{"formula": "freestanding HfO₂ membrane with (001) faces and 6 cation layers, derived from the polar oIII polymorph (Pca2_1)", "case": "polar axis c, 1×2 cell, with 2 × (OH⁻ added on the positive face and H⁺ added on the negative face), doped with 2 Dy for Hf and 1 O vacancy per 52 Å² cell, dopants in the outermost cation layer at the polarization's positive face", "xc": "r2SCAN+rVV10", "remark": "not checked against measurements; includes a lasting rearrangement of the host; sensitive to the arrangement of H; the k-mesh can miss a band edge; 4f levels left out", "ionization energy at the positive polar face [eV]": 6.60, "ionization energy of the negative polar surface [eV]": 5.44, "electron affinity of the positive polar surface [eV]": 2.82, "electron affinity χ of the negatively poled surface [eV]": 1.65, "calculated bandgap energy (counting any surface states) [eV]": 3.8}
{"formula": "one H2 molecule on free-standing graphene with a six-atom hole (one ring)", "case": "in its physisorption well", "xc": "RPBE-D3(0) on r2SCAN+rVV10 geometries", "remark": "the molecule can also react with the sheet", "size of the largest atomic moment that opposes the main one (in its PAW sphere) [μB]": 0.52, "size of the largest atomic moment (in its PAW sphere) [μB]": 0.52}
{"formula": "hydrogen interstitial defect in a-In-Ga-O, In/Ga = 2/1", "case": "180-atom sample no. 6", "xc": "HSE06 (relaxed in HSE06)", "remark": "a learned potential made the glass; not checked against measurements; the RPA puts such levels lower in energy", "(+1/-1) transition level below the conduction band minimum (most stable site for each charge state, hydride only for charge -1) [eV]": -1.01, "energy separation E_C − E_T for the +1/-1 transition between the lowest-energy sites of the two charge states [eV]": -0.50}
{"formula": "aqueous-phase ligand exchange between [RuOF₃(OH)(H₂O)] and HF yielding [RuOF₄(H₂O)] + H₂O", "xc": "PBE0-D3(BJ)/SMD//B3LYP-D4 with 12 explicit outer waters", "remark": "not checked against measurements, and ωB97M-V/SMD's mean absolute error on binding constants is 1.8 log units; a closed shell was kept, though an open one is lower; spin-contaminated", "log K_eq at 25 °C": -7.0}
{"formula": "initially clean monoclinic HfO₂(1̄11) with 6.9 O per nm² each replaced by 2 F", "case": "1.31 nm² cell", "xc": "HSE06//r2SCAN+rVV10", "shift of the vacuum level from the unmodified surface, relative to the potential deep in the slab [eV]": 2.81}
{"formula": "gaseous WOCl⁺", "case": "triplet, cation of: chlorooxotungsten", "xc": "ωB97X-D3(BJ)", "E_ZPE [eV]": 0.114}
{"formula": "SiC", "sg": "P6₃mc, #186", "case": "Sn on Si's site at the C core of the basal 30° Shockley partial, 4H polytype, Burgers vector 1/3⟨1-100⟩, line along ⟨11-20⟩, glide plane (0001), core structure: glide set, with its core atoms paired along the line, one defect per 12.3 Å of line", "xc": "DFT (r2SCAN)", "remark": "this method missed its lab check in Si", "binding energy to the dislocation in charge state 0 (positive = attractive) [eV]": 0.79}
{"formula": "β-Si₃N₄(0001) bearing 6.0 NH₂ groups and 6.0 NH groups per nm²", "case": "reaction N-H* + GaEt3 → N-GaEt2* + C2H6 (first ligand exchange), 1.50 nm² cell", "xc": "ωB97M-V//r2SCAN+rVV10 with a CCSD(T) cluster correction", "remark": "r2SCAN+rVV10 missed its lab check on barriers", "energy barrier measured from the adsorbed state [eV]": 1.58, "saddle-point energy relative to the separated reactants [eV]": 0.31, "reverse barrier from the adsorbed products [eV]": 1.61, "overall reaction barrier, maximum energy rise from any state to a subsequent state, including product desorption [eV]": 1.58}
{"formula": "an O vacancy holding one H in amorphous In-Ga-Zn oxide (In:Ga:Zn = 2:3:1)", "case": "Fermi level at the conduction band minimum, against ½O2 and ½H2", "xc": "DD-PBE0", "remark": "a learned potential made the glass; not checked against measurements", "σ(E_f) over sites, q = +1 [eV]": 0.46}
{"formula": "w-AlN", "case": "substitutional magnesium on the aluminum site (Mg_Al)", "xc": "DFT (r2SCAN)", "shortest Mg–N separation, defect charge 0 [Å]": 1.99, "displacement of Mg from the lattice site in charge state 0 [Å]": 0.10}
{"formula": "a free-standing (010) film of 6 cation layers cut from antipolar orthorhombic (Pbca) ZrO2", "case": "indexed on a 10.1 × 5.3 × 5.1 Å cell, at -1.5% biaxial strain, bare", "xc": "r2SCAN+rVV10", "remark": "not checked against measurements; the k-mesh can miss a band edge", "χ (bulk CBM, two-surface average) [eV]": 3.81}
{"formula": "initially bare GaN(10-10), after adsorbing 6.1 HCl per nm²", "case": "removal of one surface atom as GaCl3(g), 0.99 nm² cell", "xc": "RPBE//r2SCAN+rVV10", "remark": "not checked against measurements; an upper bound", "energy of removal at the most favourable site found, using surface ligands where any are needed [eV]": 3.78}
{"formula": "amorphous InGaZnO4 of low density (4.75 g/cm³)", "case": "O atom (bonded to 1 In, 1 Ga and 1 Zn; 3.60 Å from the defect) at an O vacancy holding two H (charge 0; as two H on metals; the missing O was bonded to 2 In and 1 Ga; nearest metals Ga at 1.7 Å, In at 2.0 Å, In at 2.4 Å, Ga at 3.3 Å and Zn at 3.8 Å)", "xc": "DFT (r2SCAN)", "remark": "such values missed their lab check; a learned potential made the glass", "electric quadrupole coupling constant C_Q of the O-17 nucleus [MHz]": 3.83, "EFG asymmetry parameter η": 0.17}
{"formula": "an isolated pair of neutral Na and Ba atoms", "case": "lowest electronic state found, relative to the separate atoms", "xc": "scalar-relativistic MP2", "remark": "not checked against measurements; less sure, as one determinant describes the pair poorly", "V(r = 2 Å) [eV]": 5.405, "V(r = 2.2 Å) [eV]": 3.488, "V(r = 2.4 Å) [eV]": 2.418, "V(r = 2.6 Å) [eV]": 1.673}
{"formula": "C₂H₅* dissociation to CH₃CH* + H* at the (111) surface of rhodium", "xc": "harmonic transition-state theory on rev-vdW-DF2", "remark": "this method missed its lab check on barriers", "log10 of the rate constant of the forward reaction in s⁻¹ at 200 °C": 10.5, "log10 of the rate constant of the forward reaction in s⁻¹ at 300 °C": 10.8, "log10 of the rate constant of the forward reaction in s⁻¹ at 400 °C": 11.1, "log₁₀(k_−1/s⁻¹), reverse step, per site with θ = 1 for each reacting adsorbate, T = 300 °C": 6.9}
{"formula": "Ti in place of one Si atom 4.2 Å below the Si-terminated MnP-type RhSi(011) surface", "case": "axes b < a < c", "xc": "rev-vdW-DF2", "height of the titanium atom over the uppermost atoms of the pristine surface [Å]": -4.22, "Ti offset from the lattice site [Å]": 0.09, "minimum Ti–Rh interatomic distance [Å]": 2.43, "minimum Ti–Si interatomic distance [Å]": 2.73, "q_Bader(Ti) [e]": 1.34, "maximum host-atom displacement [Å]": 0.18}
{"formula": "amorphous gallium zinc oxide with an atomic Ga:Zn ratio of 2:1", "case": "O atom (bonded to 2 Ga and 1 Zn; 2.81 Å from the defect) at an O vacancy holding one H (charge -1; as H on metal; the missing O was bonded to 3 Ga; nearest metals Ga at 1.8 Å, Ga at 2.4 Å, Ga at 2.5 Å, Ga at 2.6 Å and Zn at 3.0 Å)", "xc": "DFT (r2SCAN)", "remark": "such values missed their lab check; a learned potential made the glass; metals trap two of the electrons, and in HSE06 such forms are almost never as stable as charge +1", "electric quadrupole coupling constant C_Q of the O-17 nucleus [MHz]": 5.44, "EFG asymmetry parameter η": 0.67}
{"formula": "bare Cu(111) slab", "case": "surface Cu atom (bonded to 9 Cu, and to C of the adsorbate; 0.2 Å above the adsorbate-free surface's top heavy atom; one of 2 alike) beside the adsorbed product of the step Mo(CO)6 → Mo(CO)5* + CO*, coverage 1.14 per nm²", "xc": "PBEsol ΔSCF on r2SCAN+rVV10 geometries", "remark": "its lab check passed, but had no case like this; the product may have lower forms", "Cu 2p3/2 core-level binding energy (CLBE, Fermi-level reference, aligned to one measured peak) [eV]": 932.64, "XPS chemical shift of Cu 2p3/2 from the substrate component [eV]": -0.17}
{"formula": "*CCHCHCO + *O → *CCCHCO + *OH on W(110)", "xc": "harmonic transition-state theory on RPBE//rev-vdW-DF2", "remark": "the barrier may be too low, as DFT didn't follow the whole path", "log10 of the forward rate coefficient in s⁻¹ per surface site at 200 °C, for unit coverages of the reactants": -10.1, "log10 of the forward rate coefficient in s⁻¹ per surface site at 300 °C, for unit coverages of the reactants": -6.0, "log10 of the forward rate coefficient in s⁻¹ per surface site at 400 °C, for unit coverages of the reactants": -3.1, "log₁₀(k_−1/s⁻¹), reverse step, per site with θ = 1 for each reacting adsorbate, T = 300 °C": 4.6}
{"formula": "sulfur at the coincidence-lattice interface between the (111) face of Ir and the (001) face of TiN", "case": "substituting on the most compressed Ir site, one solute atom per 1.02 nm², matched at 16:11 surface cells, rotated by 4.3°, TiN strained by 3.6% and 0.3%", "xc": "DFT (r2SCAN)", "remark": "not checked against measurements; an idealized interface, with no sites tried inside the TiN", "E_seg vs. substitutional solute in bulk Ir (E_seg < 0: segregation favored) [eV]": -0.44}
{"formula": "a 4-layer stack of WS2 in AbA BcB CaC AbA stacking", "case": "sites lettered from the bottom, anions in capitals", "xc": "rev-vdW-DF2", "remark": "not checked against measurements", "valence-band maximum (VBM) vs. vacuum above the slab [eV]": -5.460, "CBM energy referenced to the top-surface vacuum level [eV]": -4.353}
{"formula": "WSi₂", "sg": "I4/mmm, #139", "case": "C11b structure, in tension along [110], other stresses relaxed", "xc": "RPBE", "remark": "not checked against measurements; in r2SCAN an instability sets in before the peak", "nominal tensile strain at the stress maximum [%]": 22.5}
{"formula": "fluorine-covered α-cristobalite SiO₂(101) at 4.9 F atoms/nm²", "case": "etch step (*O)2SiF2 + HF(g) + HF(g) → (*O)SiF3 + *OH + HF(g) (HF breaking the Si-O back bond, with a second HF as the proton's relay; once the site has reacted with 1 HF), 1.63 nm² cell", "xc": "transition-state theory on HSE06-D3(BJ)//r2SCAN+rVV10", "remark": "r2SCAN+rVV10 missed its lab check on barriers", "log10(k/s⁻¹) for barrier crossing from the adsorbed state at 25 °C": -5.0, "log10(k/s⁻¹) for barrier crossing from the adsorbed state at 250 °C": 1.4, "log10(k/s⁻¹) for barrier crossing from the adsorbed state at 600 °C": 4.7}
{"formula": "the aqueous cleavage of the Sn-O bond of Sn(OH)3-OSn(OH)3 (a cluster model of SnO2) by oxalic acid", "case": "3 further explicit waters, etchant at 1 mol/L, a path on which the metal first binds the new group", "xc": "r2SCAN-D4/SMD//B3LYP-D4", "remark": "this method missed its lab check; includes the metal's uptake of water; the metal may hold too few waters; forms with a further bridge, which can be much lower, were left out", "ΔG(separated reactants → Int3, 25 °C) with the bond unbroken and a new metal-bound group other than H₂O [kJ/mol]": -165.3, "product-complex free energy at 25 °C, referenced to the free reactants [kJ/mol]": -116.6}